Calculated properties

compound & symmetry & case & functional & remark & result \\
\hline
4H-SiC & P63mc & vacancy of Si next to interstitial H, on the hexagonal site of Si, net spin 2 μB at charge -1 and 1 μB at charge -2, in a metastable form at charge -2 & DD-r2SCAN & the spin is unsure; such barriers missed their lab check, and real ones can be far lower & Marcus capture barrier (electron capture at charge -1) 0.29 eV \\
amorphous InGaZnO_x (In/Ga/Zn molar ratio 1/2/1) & - & O atom (bonded to 2 Ga and 1 Zn; 3.68 Å from the defect) at an O vacancy holding two H (charge +2; as one H on metal and a hydroxyl; the missing O was bonded to 1 In, 1 Ga and 1 Zn; nearest metals Zn at 1.9 Å, Ga at 2.1 Å, In at 2.9 Å, Ga at 3.3 Å and Ga at 3.3 Å) & LAK on r2SCAN geometries & such values missed their lab check; a learned potential made the glass & quadrupole coupling C_Q of ¹⁷O 5.12 MHz \\
Si replacing Al near the interface of an amorphous Al$_2$O$_3$ layer on amorphous InGa$_3$Zn$_2$O$_8$ & - & 5.0 Å into the amorphous Al2O3 from interface 2, at a site bonded to 5 O & r²SCAN & one site in one model; shallow levels aren't counted & stable charge across the gap of amorphous InGa3Zn2O8 1 e \\
β-Si$_3$N$_4$(0001) functionalized with NH$_2$ at 6.0/nm² and NH at 6.0/nm² & - & band of the antisymmetric C-H stretch of CH3 bonded to C (2 modes per cell) at the reacting site after the step N-H* + Si(nPr)(OMe)3 → N-Si(nPr)(OMe)2* + MeOH, 1.5 nm² cell & r2SCAN+rVV10 & such values missed their lab check in r2SCAN+rVV10; the product may have lower forms & harmonic wavenumber (intensity-weighted mean) 3078 cm-1; anharmonic wavenumber (Morse estimate) 2948 cm-1; harmonic wavenumber with D in place of H 2279 cm-1 \\
reaction Ru(C6H6)(chd)* → Ru(chd)* + C6H6* on Al-terminated RuAl(100) precovered with 16.1 H per nm² & - & 1.61 nm² cell, chd: 1,3-cyclohexadiene & RPBE//rev-vdW-DF2 & DFT didn't follow the whole path & activation barrier from the adsorbed reactant 1.26 eV \\
zinc-blende ZnSe & F-43m & Cl on Se's site next to interstitial H, charge 0, atom: Zn with 1 H at 1.69 Å, 3 Se at 2.44 to 2.63 Å and 1 Cl at 2.94 Å, 1.7 Å from the defect & r²SCAN & - & Bader charge of Zn (ground state) 0.85 e; change in the Bader charge of Zn (from the perfect crystal) 0.05 e \\
cleavage of the Al–As bond by HF in water for the AlCl2(H2O)-AsH2 cluster model of AlAs & - & adduct-free direct pathway, 1 M etchant, 3 added explicit waters & ωB97M-V/SMD//B3LYP-D4 & this method missed its lab check; the metal has fewer neighbors than in many solids, so may react far more easily than its film; the metal may hold too few waters; ωB97M-V's barriers on metals are below measured ones & gas-phase electronic part of the Gibbs energy barrier at 25 °C 78.1 kJ/mol; continuum solvation part of the Gibbs energy barrier at 25 °C 0.6 kJ/mol; zero-point part of the Gibbs energy barrier at 25 °C -8.1 kJ/mol; thermal enthalpy part of the Gibbs energy barrier at 25 °C 1.8 kJ/mol; entropic (-TΔS) part of the Gibbs energy barrier at 25 °C -5.1 kJ/mol \\
CaF2 & Fm-3m & vacancy of F, net spin 1 μB at charge 0 and 0 μB at charge -1 & r²SCAN & such values missed their lab check & relaxation energy (charge 0, from the geometry of charge -1) 1.19 eV; Huang Rhys factor (charge 0, from the geometry of charge -1) 27; effective phonon energy (charge 0, along the 0/-1 configuration coordinate) 36 meV; relaxation energy (charge -1, from the geometry of charge 0) 1.07 eV; Huang Rhys factor (charge -1, from the geometry of charge 0) 24; effective phonon energy (charge -1, along the 0/-1 configuration coordinate) 35 meV \\